Compound & Symmetry & System & Theory & Remark & Result \\
\hline
SrLaRu$_2$Ge$_2$ & P4mm & lanthanum-site hafnium (HfLa), 1/4 substitution & HSEsol & - & density of states within about 0.4 eV of the Fermi level 0.500 states/eV per atom \\
NaMoO$_2$ & P$\bar{1}$ & molybdenum-site vanadium (site 2 of 2), 1/8 substitution & r2SCAN & - & density of states within about 0.4 eV of the Fermi level 0.145 states/eV per atom \\
α′-Ag3In & Pm-3m & Sr substituting for Ag, 1 in 24 & r2SCAN-L & - & density of states within about 0.4 eV of the Fermi level 0.340 states/eV per atom \\
CaLa$_3$Te$_4$ & P6$_3$/mmc & neutral vacant lanthanum site (VLa) (site 2 of 2), supercell of 64 atoms & PBEsol & - & density of states within about 0.4 eV of the Fermi level 0.545 states/eV per atom \\
Sc2FeAu & P4/mmm & neutral Sc vacancy, 32-atom cell & PBEsol & - & density of states within about 0.4 eV of the Fermi level 0.692 states/eV per atom \\
SrZn$_5$ & P6/mmm & zinc-site gallium (GaZn) (6-fold site), 1/30 substitution & r2SCAN+SOC & - & density of states within about 0.4 eV of the Fermi level 0.347 states/eV per atom \\
FeSi-type PtAl & - & platinum-site cobalt (CoPt), 1/32 substitution & vdW-DF-cx & doubtful & density of states within about 0.4 eV of the Fermi level 0.248 states/eV per atom \\
AuCu$_5$Sn$_4$ & P1 & neutral copper interstitial ($\mathrm{Cu_{i}}$), supercell of 30 atoms & r2SCAN+SOC & - & density of states within about 0.4 eV of the Fermi level 0.304 states/eV per atom \\
HfTaNb & P3m1 & neutral niobium antisite on the tantalum site (NbTa), supercell of 27 atoms & LDA & - & density of states within about 0.4 eV of the Fermi level 1.309 states/eV per atom \\
Sr$_3$Ti$_2$AlO$_9$ & P$\bar{3}$m1 & titanium-site hafnium (HfTi), 1/6 substitution & optPBE-vdW & - & density of states within about 0.4 eV of the Fermi level 0.392 states/eV per atom \\
Co$_3$Ga$_2$SnGe & C2/c & - & r2SCAN & - & density of states within about 0.4 eV of the Fermi level 0.429 states/eV per atom; spin polarisation near the Fermi level -7.73 %; largest spin moment on one atom 0.881 μB; energy of mixing from Co3Ga2Ge2 and Co3Ga2Sn2 in the Immm structure 6.406 meV/atom \\
LaPdIn4 & P21/m & Cd substituting for In (6-fold site), 1 in 16 & PBEsol & - & density of states within about 0.4 eV of the Fermi level 0.361 states/eV per atom \\
MgY$_2$Zn$_4$ & C2/m & - & HSE06 & - & density of states within about 0.4 eV of the Fermi level 0.454 states/eV per atom; shear modulus (Hill average) 38.30 GPa; Young's modulus (Hill average) 95.53 GPa; Poisson's ratio (Hill average) 0.247; longitudinal speed of sound in a polycrystal 4.603 km/s; transverse speed of sound in a polycrystal 2.668 km/s \\
LaPdGa$_2$Al$_4$ & P4/mmm & - & HSE06 & - & density of states within about 0.4 eV of the Fermi level 0.179 states/eV per atom \\
Mg6PtGa2 & P31m & - & r2SCAN & - & density of states within about 0.4 eV of the Fermi level 0.331 states/eV per atom \\
WV$_2$IrO$_8$ & Imm2 & vanadium-site indium ($\mathrm{In_{V}}$) (site 2 of 2), 1/6 substitution & BLYP & - & density of states within about 0.4 eV of the Fermi level 0.317 states/eV per atom; spin polarisation near the Fermi level 70.05 %; net spin moment of the cell 6.576 μB; largest spin moment on one atom 1.562 μB \\